Calculated properties

SiMe3Cl adsorbed on bare β-Si3N4(0001), 0.67 intact molecules per nm²; r²SCAN+rVV10 (remark: the surface is metastable, as it has a lower form; at best metastable, as a reacted form is lower in r2SCAN+rVV10); minimum Cl-Si distance between adsorbate Cl and surface Si 2.25 Å; largest adsorption-induced change in Si-Cl bond length 0.145 Å
the aqueous equilibrium [In(H2O)6]³⁺ + C4H4O5²⁻ ⇌ [In(C4H4O5)(H2O)3]⁺ + 3 H2O, ligand, in any protonation state: L-malate; DLPNO-CCSD(T)/CBS//B3LYP-D4 plus ωB97M-V/SMD solvation with no outer waters (remark: the same calculation in ωB97M-V/SMD missed its lab check; the method's mean absolute error on like measurements is 9.5 log units); log₁₀ K_bind (25 °C) 22.4
(100) boundary between ferroelectric domains with polarizations 180° apart in tetragonal BaTiO₃, in-plane strain η_1 = η_2 = -1% (Voigt), polar axis along 3; PBEsol (remark: not checked against measurements); domain wall energy 14.5 mJ/m²; activation energy per unit area for moving the entire domain wall one step 51.0 mJ/m²; domain-to-domain polarization change, ΔP 80.4 μC/cm2
gaseous MnF2⁻, quintet, anion of: manganese difluoride; B2GP-PLYP-D3(BJ)//ωB97X-D3(BJ) (remark: spin-contaminated); ΔE_elec (septet minus quintet) 0.29 eV
amorphous InGaZnO₄ surface bearing 6.9 OH groups per nm², reaction O-Sn(iPr)(NMe2)2* + H2O → O-Sn(iPr)(NMe2)(OH)* + HNMe2 (co-reactant's ligand exchange; following O-H* + Sn(iPr)(NMe2)3 → O-Sn(iPr)(NMe2)2* + HNMe2; the grafted Sn is bonded to two O of the surface), cell cross-section 1.16 nm² parallel to the surface; transition-state theory on r²SCAN+rVV10 (remark: this method missed its lab check on barriers; one patch of a glass that a learned potential made); lg(k/s⁻¹), adsorbed state → TS, at 300 °C 7.7; lg(k/s⁻¹), adsorbed state → TS, at 400 °C 8.5
wurtzite Al0.83Sc0.17N with Y on 12.5% of the cation sites, stress-free, one quasi-random Al34Sc8Y6N48 cell, lowest unconstrained path found for polarization reversal in 48 formula units; HSE06 on r²SCAN+rVV10 geometries; calculated VBM–CBM gap (at the transition state) 4.0 eV
bare W(100), one impact of a neutral 15 eV He atom, incident along the normal, on a line that passes 1.18 Å from W at the top and 1.37 Å from W 1.5 Å below the top, slab at 0 K; r²SCAN molecular dynamics (remark: not checked against measurements; one trajectory, not a mean); relaxed depth of the He that stays (below the host's highest atom, negative above it) 2.0 Å; distance from the He that stays to the nearest W atom (after relaxing) 1.70 Å; number of the slab's bonds left broken (between the atoms that remain, after relaxing) 1; number of new bonds in the slab (between the atoms that remain, after relaxing) 0.00
a-InGaZnO (In:Ga:Zn = 2:3:1), In atom (bonded to 6 O; 3.57 Å from the defect) at an O vacancy holding one H (charge +1; as H on metal; the missing O was bonded to 1 In and 2 Ga; nearest metals Ga at 2.0 Å, In at 2.0 Å, Ga at 2.4 Å, Ga at 3.5 Å and Zn at 3.5 Å); LAK on r²SCAN geometries (remark: such values missed their lab check, which had only other elements; a learned potential made the glass; the sign means little, as η is near 1); indium-115 quadrupolar coupling C_Q -113 MHz
pristine ruthenium (0001) substrate, Si atom (in C6H14NSi; bonded to N, and to 3 Ru of the surface) of reacted SiH3(NiPr2) (split into C6H14NSi (on Ru) and 3 × H (on Ru)), surface coverage 0.99 nm⁻²; r²SCAN ΔSCF on r²SCAN+rVV10 geometries (remark: not checked against measurements; other products may be lower); ΔE_B(Si 2p3/2) relative to Si bound to 3 H and N in gaseous SiH₃(NiPr₂), after adding the work function Φ of the adsorbate-free surface -2.24 eV; initial-state part of the Si 2p3/2 shift (relative to Si bonded to 3 H and N in gaseous SiH3(NiPr2), after adding the adsorbate-free surface's work function) 1.23 eV; final-state (screening) part of the Si 2p3/2 shift (relative to Si bonded to 3 H and N in gaseous SiH3(NiPr2), after adding the adsorbate-free surface's work function) -3.47 eV
gas-phase dissociation AlH(iBu) → Al(iBu) + H; CCSD(T)//ωB97X-D3(BJ) (remark: not checked against measurements); bond dissociation energy at 0 K 2.00 eV
HCl on the Al/Sc-terminated (111) surface of Al₃Sc at an initial Cl coverage of 8.6 atoms nm⁻², 1.16 nm² of surface per periodic cell; optB88-vdW//rev-vdW-DF2 (remark: the same calculation in rev-vdW-DF2 missed its lab check on clean surfaces); adsorption energy ΔE_ads (exothermic negative) -0.22 eV
a-InGaZnO (In:Ga:Zn = 3:1:2), In atom (bonded to 5 O; 3.58 Å from the defect) at an O vacancy (charge +2; the missing O was bonded to 2 In and 2 Zn; nearest metals Zn at 1.9 Å, In at 2.2 Å, In at 2.3 Å, Zn at 2.5 Å and In at 3.6 Å); r2SCAN (remark: such values missed their lab check, which had only other elements; a learned potential made the glass); indium-115 quadrupolar coupling C_Q 261 MHz; asymmetry η_Q of the quadrupole coupling tensor 0.38
an isolated pair of neutral P and Y atoms, lowest electronic state found, relative to the separate atoms; scalar-relativistic LDA (remark: not checked against measurements); V(r = 1.8 Å) -0.127 eV; V(r = 2 Å) -3.189 eV; V(r = 2.2 Å) -4.253 eV
gas-phase dissociative electron attachment e⁻ + Ga(OiPr) → Ga + OiPr⁻; PBE0-D3(BJ)//ωB97X-D3(BJ) (remark: not checked against measurements); thermochemical threshold at 0 K 2.36 eV
HfZrO4 (P-1), C on Hf's site, an ordered alloy; r²SCAN with HSE06 band edges (remark: a further charge may be stable); q_max (stable charge states) 0.00 e; lowest charge state that is stable -2 e
the gas-phase reaction IrCp(C2H4)(CO) → IrCp(C2H4) + CO; PBE0-D3(BJ); interatomic distance from iridium to the carbon atom of the leaving ligand in the reactant 1.817 Å; overall Wiberg-Mayer bond order between the leaving ligand and the rest of the complex 1.22; relaxed stretching force constant of the bond being broken 467 N/m; net charge on the dissociating ligand in the undissociated reactant from Bader analysis -0.21 e; bond snapping energy (electronic, unrelaxed fragments) 347 kJ/mol